{"compound": "A15 Mo3Ge", "system": "Sr at the Mo position, 1 of 24 replaced", "method": "PET-OMat-S (machine-learned potential)", "substitution energy [eV]": 4.49}
{"compound": "Pt2YGe2", "space_group": "Cmme", "system": "Pb at the Ge position (4-fold site), 1 of 12 replaced", "method": "HSE06", "remark": "doubtful: it includes the strain energy of another functional's geometry", "substitution energy [eV]": 1.32}